Calculated properties

Crystal & Space group & System & Method & Remark & Result \\
\hline
slab model of the orthorhombic Pca21 Hf0.5Zr0.5O2 (010) surface (free-standing, 2 cation layers) & - & both faces modified, each with 2 × (2 F replacing one O) per 27 Å² cell, Hf and Zr occupying alternate planes, polar along c & PBEsol on r2SCAN+rVV10 geometries & not checked against measurements; it may have no barrier to the lower form; only metastable & surface formation energy (mean of both faces, relative to the crystal and free HF and H2O at 0 K) -0.9 J/m²; relative energy ΔE with the bulk m-phase (P21/c) and isolated HF and H2O at 0 K as reference states -654.8 meV per cation; unsigned vacuum potential jump ΔV_vac between opposite faces 0.00 eV \\
a free-standing (110) film of 7 cation layers cut from cubic (Fm-3m) ZrO2 & - & bare, held to its symmetry & PBEsol on r2SCAN+rVV10 geometries & not checked against measurements; keeps its phase only while its symmetry is held & surface formation energy (mean of both faces) 1.4 J/m²; relative energy ΔE referenced to monoclinic P21/c bulk 615.0 meV per cation; unsigned vacuum potential jump ΔV_vac between opposite faces 0.00 eV \\
substrate-free film of 3 cation layers cut parallel to (0001) from a wurtzite-type AlN crystal (P63mc) & - & 2×2 cell, adsorbates: OH⁻ (positive face) and H⁺ (negative face), coverage 3 per 33 Å² on each face & r2SCAN on r2SCAN+rVV10 geometries & not checked against measurements & surface formation energy (mean of both faces, relative to the crystal and free H2O at 0 K) -0.2 J/m²; energy relative to bulk wurtzite (P63mc) and isolated H2O at 0 K -62.0 meV per cation \\
IrSi & Pnma & (201) slab, outer planes as cut: Si/Ir/IrSi/IrSi at depths of 0.0/0.4/0.6/1.6 Å, axes: 5.6 × 3.3 × 6.3 Å & optB88-vdW//rev-vdW-DF2 & not checked against measurements & surface formation energy 2.5 J/m² \\
free-standing (100)-cut slab of Pbca TiO2 (brookite) containing 6 layers of metal atoms & - & indexed with a = 9.2 Å, b = 5.4 Å, c = 5.1 Å, coverage of 1 H2O per 28 Å² on each surface & HSE06 on r2SCAN+rVV10 geometries & the same calculation in r2SCAN+rVV10 missed its lab check & surface formation energy (mean of both faces, relative to the crystal and free H2O at 0 K) 0.3 J/m²; [E(slab + n H2O) − E(bare slab) − n E(H2O)]/n -1.134 eV \\
6-cation-layer rutile (P42/mnm) SnO2(101) slab in vacuum & - & 1 added O (peroxo) per side per 27 Å² cell & one-shot HSE06 on r2SCAN+rVV10 orbitals and geometries & not checked against measurements & surface formation energy (mean of both faces, relative to the crystal and free O2 at 0 K) 2.2 J/m²; relative energy (bulk P42/mnm rutile plus free O2 at 0 K taken as zero) 619.6 meV per cation; E_ads per O bound as peroxide (vs. bare film + O2, negative if favorable) 0.934 eV; ionization energy shift with respect to the bare film (referenced to the bulk band edge, average of both faces) 0.86 eV \\
slab model of the orthorhombic Pca21 HfO2 (001) surface (free-standing, 12 cation layers) & - & c as polar axis, positive polar surface functionalized with OH⁻ and negative one with H⁺, areal density 1 per 26 Å² each & r2SCAN+rVV10 & not checked against measurements & surface formation energy (mean of both faces, relative to the crystal and free H2O at 0 K) 1.6 J/m²; E − E_ref (ref.: bulk monoclinic P21/c with isolated H2O at 0 K) 259.4 meV per cation; energy of the parent bulk crystal relative to the bulk monoclinic (P21/c) phase 44.8 meV per cation \\
NiSi & Pnma & (111) surface, outer planes as cut: Ni/Si/Ni/Si at depths of 0.0/0.7/1.0/1.1 Å, axes: 5.2 × 3.4 × 5.6 Å & RPBE//rev-vdW-DF2 & not checked against measurements & surface formation energy 1.4 J/m² \\
PtSi & Pnma & (102) slab, outer planes as cut: Pt/Si/Pt/Si at depths of 0.0/0.6/0.7/1.0 Å, axes: 5.7 × 3.6 × 6.0 Å & r2SCAN+rVV10//rev-vdW-DF2 & not checked against measurements & surface formation energy 1.9 J/m² \\
Ru & P63/mmc & (30-31) surface, unreconstructed, terrace ending in a close pair of planes, vicinal to (10-10), second lowest-energy edge termination in PBEsol, whose least coordinated atom is Ru with 6 neighbours & DFT-PBEsol & not checked against measurements & surface formation energy 3.7 J/m² \\
Ni2Al3 & P-3m1 & (0001) slab, outer planes as cut: Ni/Al/Ni/Al at depths of 0.0/0.7/1.4/2.4 Å, axes: 4.0 × 4.0 × 4.9 Å & rev-vdW-DF2 & not checked against measurements & surface formation energy (at mid-range chemical potentials) 2.9 J/m²; surface formation energy (Al-poor limit) 2.6 J/m²; surface formation energy (Al-rich limit) 3.1 J/m² \\